DFT results

formula; symmetry; method; remark; highest zone-center phonon frequency [cm-1]
In5C3N; P63mc; PET-MAD-S 1.6 (machine-learned potential); without LO-TO splitting; 601